DFT results

K2TeO4 (Cmce); DFT (r2SCAN); mass density 4.32 g cm⁻³; energy of cohesion 3.73 eV/atom
Er2MgTe4 (Fd-3m); r2SCAN+rVV10; mass density 6.07 g cm⁻³; decomposition energy ΔE_d (compound minus competing phases) 11 meV atom⁻¹
HfCu4Al8 (I4/mmm); DFT (r2SCAN); mass density 5.76 g cm⁻³; decomposition energy ΔE_d (compound minus competing phases) 48 meV atom⁻¹; energy of cohesion 4.15 eV/atom; total density of states (TDOS) at E_F 0.27 per eV per atom
inverse spinel Zn2SnO4 (No. 74); r2SCAN+rVV10; mass density 6.45 g cm⁻³; decomposition energy ΔE_d (compound minus competing phases) 13 meV atom⁻¹; energy of cohesion 4.35 eV/atom [experiment: Zn2SnO4 (spinel, Fd-3m): density 6.393 g/cm³ (X-ray density)]
orthorhombic Hf3Co (No. 63); DFT (r2SCAN); mass density 12.93 g cm⁻³; decomposition energy ΔE_d (compound minus competing phases) 50 meV atom⁻¹; energy of cohesion 6.16 eV/atom; total density of states (TDOS) at E_F 0.97 per eV per atom
PrInO3 perovskite; hybrid DFT (HSE06); mass density 7.31 g cm⁻³; decomposition energy ΔE_d (compound minus competing phases) 7 meV atom⁻¹
TaS5 (P21/m); DFT (r2SCAN); mass density 4.21 g cm⁻³; decomposition energy ΔE_d (compound minus competing phases) 100 meV atom⁻¹; energy of cohesion 4.32 eV/atom; total density of states (TDOS) at E_F 0.27 per eV per atom
triclinic ordered In2Se2.5S0.5 (No. 1); DFT (r2SCAN); mass density 4.97 g cm⁻³; decomposition energy ΔE_d (compound minus competing phases) 15 meV atom⁻¹; energy of cohesion 3.21 eV/atom
Nb12Al3C8 (P63/mcm); DFT (r2SCAN); mass density 6.94 g cm⁻³; decomposition energy ΔE_d (compound minus competing phases) -16 meV atom⁻¹; energy of cohesion 7.14 eV/atom; total density of states (TDOS) at E_F 0.26 per eV per atom
cubic Ta3Zn3N (No. 227); DFT (r2SCAN); mass density 12.93 g cm⁻³; decomposition energy ΔE_d (compound minus competing phases) -1 meV atom⁻¹; energy of cohesion 5.27 eV/atom; total density of states (TDOS) at E_F 0.52 per eV per atom
rhombohedral SeF6 (No. 148); r2SCAN+D4; mass density 3.42 g cm⁻³; decomposition energy ΔE_d (compound minus competing phases) -466 meV atom⁻¹
tetragonal Ni2O(PO4) (No. 141); DFT (r2SCAN); mass density 4.61 g cm⁻³; decomposition energy ΔE_d (compound minus competing phases) -5 meV atom⁻¹; energy of cohesion 5.07 eV/atom; total density of states (TDOS) at E_F 0.09 per eV per atom